Computed values

corundum (Al2O3), vanadium incorporated on the aluminum sublattice, charge +2; r²SCAN; displacement of V from the lattice site: 0.01 Å